Calculated properties

| Formula | Space group | System | Theory | Remark | Result |
|---|---|---|---|---|---|
| MgYRh | Pnma | (010)-oriented surface, slab thickness = 8.1 Å | LDA | doubtful | density of states N(E) averaged over approximately EF ± 0.2 eV 0.577 states/eV per atom |
| Pb2CdSnTe4 | R3m | (11-20)-oriented surface, slab thickness = 11.2 Å | vdW-DF-cx | - | electron affinity (EA) 4.14 eV |
| GaAl3N2P2 | P3m1 | (11-20)-oriented surface, slab thickness = 7.0 Å | r2SCAN+rVV10 | - | E_vac − E_VBM 5.53 eV |
| CaAu6Zn6 | C2/m | substitutional Ag on the Zn site (Ag(Zn)) (site 2 of 2), 1/12 substitution | HSE06 | - | density of states N(E) averaged over approximately EF ± 0.4 eV 0.257 states/eV per atom |
| Sc3SiN | P4/mbm | - | BEEF-vdW | doubtful: it includes the strain energy of another functional's geometry | heat of formation -1.10 eV atom⁻¹ |
| VHf3NbC5 | Imm2 | (010)-oriented surface, slab thickness = 9.0 Å | PBEsol | - | work function Φ 3.88 eV |
| Mg3PtAu2 | P4/mmm | (110)-oriented surface, slab thickness = 4.5 Å | HSE06 | - | theoretical band-gap energy 0.00 eV |
| Y2Au2Pb | P42/mnm | (100)-oriented surface, slab thickness = 11.9 Å | PBEsol | - | E_surf 1.28 J m-2 |